First-principles data

HfTiN2 (P4/mmm), neutral vacancy on the hafnium sublattice, μ_Hf at the Hf-rich limit; r²SCAN; defect formation energy: 2.58 eV
Ca3Ag8 (Im-3m), neutral vacancy on the calcium sublattice, μ_Ca at the Ca-rich limit; r²SCAN; defect formation energy: 1.87 eV
Mg2SnGeN4 (Pmn21), neutral vacancy on the germanium sublattice, μ_Ge at the Ge-rich limit; r²SCAN; defect formation energy: 6.55 eV
MnNiP (P-62m), neutral vacancy on the phosphorus sublattice, 1a site (0, 0, 0), P-rich conditions; r²SCAN; defect formation energy: 1.88 eV
Mo2N (P63/mmc), neutral Mo vacancy, Mo-rich; r²SCAN; defect formation energy: 2.36 eV
SnTaS2 (P63/mmc), neutral vacancy on the tantalum sublattice, μ_Ta at the Ta-rich limit; r²SCAN; defect formation energy: 4.33 eV
alpha-P3N5 (C2/c), neutral vacancy on the phosphorus sublattice, Wyckoff position 8f (0.13, 0.2, 0.06), in the P-rich limit; r²SCAN; defect formation energy: 7.11 eV
Y4CS (P2/m), neutral vacancy on the yttrium sublattice, 2m, x = 0.24, y = 0, z = 0.77, yttrium-rich environment; r²SCAN; defect formation energy: 2.57 eV
monoclinic GaTe (C2/m), neutral Ga vacancy, site 4i at 0.26 0 0.7, Ga-rich; r2SCAN+rVV10; defect formation energy: 1.90 eV
Al2WO6 (P42/mnm), neutral Al vacancy, Al-rich; r²SCAN; defect formation energy: 11.41 eV
BaMo3Se3 (P63/m), neutral vacancy on the selenium sublattice, μ_Se at the Se-rich limit; r²SCAN; defect formation energy: 3.55 eV
Ni3In2Se2 (R-3m), neutral In vacancy, site 3a at 0 0 0, In-rich; r²SCAN; defect formation energy: 1.20 eV